Calculations on the reaction Mo(C6H6)(CO)3(g) + 3/2 H2O2(g) → Mo(s) + C6H6(g) + 3 CO2(g) + 3/2 H2(g) with rev-vdW-DF2 (remark: this method missed its lab check, putting depositions too far uphill) yield an electronic energy of reaction of -5.14 eV, a reaction free energy at 200 °C with each gas at 1 bar of -7.05 eV, a reaction free energy at 300 °C with each gas at 1 bar of -7.39 eV and a reaction free energy at 400 °C with each gas at 1 bar of -7.72 eV. Calculations on the reaction Rh(EtCp)(chd)(g) + 9/2 CH3CH(CH3)OH(g) → Rh(s) + 9/2 CH3C(CH3)O(g) + 13/2 C2H4(g) (chd: 1,3-cyclohexadiene) with RPBE//rev-vdW-DF2 (remark: this method missed its lab check, putting depositions too far uphill) yield an electronic energy of reaction of 2.96 eV, a reaction free energy at 200 °C with each gas at 1 bar of -2.57 eV, a reaction free energy at 300 °C with each gas at 1 bar of -3.58 eV and a reaction free energy at 400 °C with each gas at 1 bar of -4.59 eV. With optB88-vdW//rev-vdW-DF2, we obtain for the reaction Ru(cymene)(chd)(g) + 43 O3(g) → Ru(s) + 16 CO2(g) + 43 O2(g) + 11 H2O(g) (chd: 1,3-cyclohexadiene, cymene: p-cymene) (remark: this method missed its lab check, putting depositions too far uphill) an electronic energy of reaction of -147.08 eV, a reaction free energy at 200 °C with each gas at 1 bar of -164.55 eV, a reaction free energy at 300 °C with each gas at 1 bar of -168.33 eV and a reaction free energy at 400 °C with each gas at 1 bar of -172.02 eV. With RPBE//rev-vdW-DF2, we obtain for the reaction IrCp(CO)2(g) + 23/2 O3(g) → Ir(s) + 5 CO2(g) + 2 CO(g) + H2(g) + 23/2 O2(g) + 3/2 H2O(g) (remark: this method missed its lab check, putting depositions too far uphill) an electronic energy of reaction of -39.34 eV, a reaction free energy at 200 °C with each gas at 1 bar of -45.08 eV, a reaction free energy at 300 °C with each gas at 1 bar of -46.27 eV and a reaction free energy at 400 °C with each gas at 1 bar of -47.44 eV.